crystal, symmetry, theory, result
AuPd2W, P4/mmm, r2SCAN, L* 78; CIELAB a* 7; CIELAB yellow-blue coordinate b* -1; C* 7
O5SrTe2, P2_1/c, r2SCAN, elastic stiffness C44 13.9 GPa; elastic stiffness C55 19.4 GPa; elastic stiffness C66 4.5 GPa; elastic stiffness C15 -16.5 GPa; elastic stiffness C25 -1.6 GPa; elastic stiffness C35 -1.0 GPa